gaseous Ir(acac)(C4H6), name: (acetylacetonato)(butadiene)iridium
functional: binary-encounter-Bethe (BEB) theory on Hartree-Fock orbitals with an ωB97M-V threshold
remark: not checked against measurements; Hartree-Fock's electronic state may differ from DFT's
peak total electron-impact ionization cross section: 29.9 Å²
electron energy at the peak of the ionization cross section: 78 eV

gaseous Os(OH)4, name: tetrahydroxoosmium
functional: binary-encounter-Bethe (BEB) theory on Hartree-Fock orbitals with an ωB97M-V threshold
remark: not checked against measurements; its ionization threshold is unsure; Hartree-Fock's electronic state may differ from DFT's; a ground state's spin is unsure
peak total electron-impact ionization cross section: 11.4 Å²
electron energy at the peak of the ionization cross section: 94 eV

gaseous InMe2(SH), name: dimethyl(sulfanyl)indium
functional: binary-encounter-Bethe (BEB) theory on Hartree-Fock orbitals with an ωB97M-V threshold
remark: not checked against measurements
peak total electron-impact ionization cross section: 14.1 Å²
electron energy at the peak of the ionization cross section: 70 eV

gaseous Ru(cod)(CO)3, name: tricarbonyl(1,5-cyclooctadiene)ruthenium
functional: binary-encounter-Bethe (BEB) theory on Hartree-Fock orbitals with an ωB97M-V threshold
remark: not checked against measurements; Hartree-Fock's electronic state may differ from DFT's
peak total electron-impact ionization cross section: 31.0 Å²
electron energy at the peak of the ionization cross section: 82 eV

gaseous Ge(allyl)Cl3, name: (allyl)trichlorogermane
functional: binary-encounter-Bethe (BEB) theory on Hartree-Fock orbitals with an ωB97M-V threshold
remark: not checked against measurements
peak total electron-impact ionization cross section: 18.5 Å²
electron energy at the peak of the ionization cross section: 72 eV

gaseous SiH3(vinyl), name: vinylsilane
functional: binary-encounter-Bethe (BEB) theory on Hartree-Fock orbitals with an ωB97M-V threshold
remark: not checked against measurements
peak total electron-impact ionization cross section: 8.97 Å²
electron energy at the peak of the ionization cross section: 68 eV

gaseous YI2, name: yttrium diiodide
functional: binary-encounter-Bethe (BEB) theory on Hartree-Fock orbitals with an ωB97M-V threshold
remark: not checked against measurements; Hartree-Fock's electronic state may differ from DFT's
peak total electron-impact ionization cross section: 15.7 Å²
electron energy at the peak of the ionization cross section: 52 eV

gaseous SiMe2, name: dimethylsilicon
functional: binary-encounter-Bethe (BEB) theory on Hartree-Fock orbitals with an ωB97M-V threshold
remark: not checked against measurements
peak total electron-impact ionization cross section: 9.86 Å²
electron energy at the peak of the ionization cross section: 64 eV

gaseous Ge(CH2tBu)Cl3, name: trichloro(neopentyl)germane
functional: binary-encounter-Bethe (BEB) theory on Hartree-Fock orbitals with an ωB97M-V threshold
remark: not checked against measurements
peak total electron-impact ionization cross section: 24.1 Å²
electron energy at the peak of the ionization cross section: 74 eV

gaseous S2F10, name: disulfur decafluoride
functional: binary-encounter-Bethe (BEB) theory on Hartree-Fock orbitals with an ωB97M-V threshold
remark: its ionization threshold is unsure
peak total electron-impact ionization cross section: 13.2 Å²

gaseous ZrCl2(NH2), name: amidodichlorozirconium
functional: binary-encounter-Bethe (BEB) theory on Hartree-Fock orbitals with an ωB97M-V threshold
remark: not checked against measurements; Hartree-Fock's electronic state may differ from DFT's
peak total electron-impact ionization cross section: 13.0 Å²
electron energy at the peak of the ionization cross section: 71 eV

gaseous Si(CH2tBu)Cl3, name: trichloro(neopentyl)silane
functional: binary-encounter-Bethe (BEB) theory on Hartree-Fock orbitals with an ωB97M-V threshold
remark: not checked against measurements
peak total electron-impact ionization cross section: 24.0 Å²
electron energy at the peak of the ionization cross section: 74 eV

gaseous Au(PMe3), name: (trimethylphosphine)gold
functional: binary-encounter-Bethe (BEB) theory on Hartree-Fock orbitals with an ωB97M-V threshold
remark: not checked against measurements; Hartree-Fock's electronic state may differ from DFT's
peak total electron-impact ionization cross section: 18.4 Å²
electron energy at the peak of the ionization cross section: 70 eV

gaseous Mo(CO)4(OH2), name: aquatetracarbonylmolybdenum
functional: binary-encounter-Bethe (BEB) theory on Hartree-Fock orbitals with an ωB97M-V threshold
remark: not checked against measurements; Hartree-Fock's electronic state may differ from DFT's
peak total electron-impact ionization cross section: 18.5 Å²
electron energy at the peak of the ionization cross section: 88 eV

gaseous InMe2(OSiMe3), name: dimethyl(trimethylsiloxo)indium
functional: binary-encounter-Bethe (BEB) theory on Hartree-Fock orbitals with an ωB97M-V threshold
remark: not checked against measurements
peak total electron-impact ionization cross section: 23.0 Å²
electron energy at the peak of the ionization cross section: 76 eV

gaseous IrOF2, name: difluorooxoiridium
functional: binary-encounter-Bethe (BEB) theory on Hartree-Fock orbitals with an ωB97M-V threshold
remark: not checked against measurements; Hartree-Fock's electronic state may differ from DFT's
peak total electron-impact ionization cross section: 7.38 Å²
electron energy at the peak of the ionization cross section: 108 eV

gaseous SiBr(NMe2), name: bromo(dimethylamido)silicon
functional: binary-encounter-Bethe (BEB) theory on Hartree-Fock orbitals with an ωB97M-V threshold
remark: not checked against measurements
peak total electron-impact ionization cross section: 14.7 Å²
electron energy at the peak of the ionization cross section: 67 eV

gaseous AlH(SiH3), name: hydrido(silyl)aluminium
functional: binary-encounter-Bethe (BEB) theory on Hartree-Fock orbitals with an ωB97M-V threshold
remark: not checked against measurements
peak total electron-impact ionization cross section: 9.04 Å²
electron energy at the peak of the ionization cross section: 52 eV

gaseous Ta(SH), name: (sulfanyl)tantalum
functional: binary-encounter-Bethe (BEB) theory on Hartree-Fock orbitals with an ωB97M-V threshold
remark: not checked against measurements; Hartree-Fock's electronic state may differ from DFT's; a ground state's spin is unsure
peak total electron-impact ionization cross section: 10.0 Å²
electron energy at the peak of the ionization cross section: 56 eV

gaseous c-C4H7F, name: fluorocyclobutane
functional: binary-encounter-Bethe (BEB) theory on Hartree-Fock orbitals with an ωB97M-V threshold
peak total electron-impact ionization cross section: 10.4 Å²

gaseous Zr(OiPr)3, name: triisopropoxozirconium
functional: binary-encounter-Bethe (BEB) theory on Hartree-Fock orbitals with an ωB97M-V threshold
remark: not checked against measurements; Hartree-Fock's electronic state may differ from DFT's
peak total electron-impact ionization cross section: 32.4 Å²
electron energy at the peak of the ionization cross section: 80 eV

gaseous InBrI, name: bromoiodoindium
functional: binary-encounter-Bethe (BEB) theory on Hartree-Fock orbitals with an ωB97M-V threshold
remark: not checked against measurements
peak total electron-impact ionization cross section: 13.1 Å²
electron energy at the peak of the ionization cross section: 60 eV

gaseous CoCp(CO)2, name: dicarbonyl(cyclopentadienyl)cobalt
functional: binary-encounter-Bethe (BEB) theory on Hartree-Fock orbitals with an ωB97M-V threshold
remark: not checked against measurements; its ionization threshold is unsure; Hartree-Fock's electronic state may differ from DFT's
peak total electron-impact ionization cross section: 18.0 Å²
electron energy at the peak of the ionization cross section: 90 eV

gaseous RhMeF2, name: difluoro(methyl)rhodium
functional: binary-encounter-Bethe (BEB) theory on Hartree-Fock orbitals with an ωB97M-V threshold
remark: not checked against measurements; Hartree-Fock's electronic state may differ from DFT's
peak total electron-impact ionization cross section: 9.02 Å²
electron energy at the peak of the ionization cross section: 100 eV

gaseous GeEtCl3, name: trichloro(ethyl)germane
functional: binary-encounter-Bethe (BEB) theory on Hartree-Fock orbitals with an ωB97M-V threshold
remark: not checked against measurements
peak total electron-impact ionization cross section: 16.9 Å²
electron energy at the peak of the ionization cross section: 72 eV

gaseous TiCl3(OCH2CF3), name: trichloro(2,2,2-trifluoroethoxo)titanium
functional: binary-encounter-Bethe (BEB) theory on Hartree-Fock orbitals with an ωB97M-V threshold
remark: not checked against measurements; Hartree-Fock's electronic state may differ from DFT's
peak total electron-impact ionization cross section: 18.5 Å²
electron energy at the peak of the ionization cross section: 89 eV

gaseous Zr(NH2)2, name: diamidozirconium
functional: binary-encounter-Bethe (BEB) theory on Hartree-Fock orbitals with an ωB97M-V threshold
remark: not checked against measurements; its ionization threshold is unsure; Hartree-Fock's electronic state may differ from DFT's; a ground state's spin is unsure; spin-contaminated
peak total electron-impact ionization cross section: 10.9 Å²
electron energy at the peak of the ionization cross section: 65 eV

gaseous ZnMe(iPr), name: isopropyl(methyl)zinc
functional: binary-encounter-Bethe (BEB) theory on Hartree-Fock orbitals with an ωB97M-V threshold
remark: not checked against measurements
peak total electron-impact ionization cross section: 14.2 Å²
electron energy at the peak of the ionization cross section: 75 eV

gaseous CI2, name: diiodomethylene
functional: binary-encounter-Bethe (BEB) theory on Hartree-Fock orbitals with an ωB97M-V threshold
remark: not checked against measurements
peak total electron-impact ionization cross section: 12.2 Å²
electron energy at the peak of the ionization cross section: 56 eV

gaseous PdBr, name: palladium monobromide
functional: binary-encounter-Bethe (BEB) theory on Hartree-Fock orbitals with an ωB97M-V threshold
remark: not checked against measurements; its ionization threshold is unsure; Hartree-Fock's electronic state may differ from DFT's
peak total electron-impact ionization cross section: 10.1 Å²
electron energy at the peak of the ionization cross section: 64 eV

gaseous CrMe, name: methylchromium
functional: binary-encounter-Bethe (BEB) theory on Hartree-Fock orbitals with an ωB97M-V threshold
remark: not checked against measurements; Hartree-Fock's electronic state may differ from DFT's
peak total electron-impact ionization cross section: 7.11 Å²
electron energy at the peak of the ionization cross section: 70 eV

gaseous TaF3Cl2, name: dichlorotrifluorotantalum
functional: binary-encounter-Bethe (BEB) theory on Hartree-Fock orbitals with an ωB97M-V threshold
remark: not checked against measurements; Hartree-Fock's electronic state may differ from DFT's
peak total electron-impact ionization cross section: 11.4 Å²
electron energy at the peak of the ionization cross section: 93 eV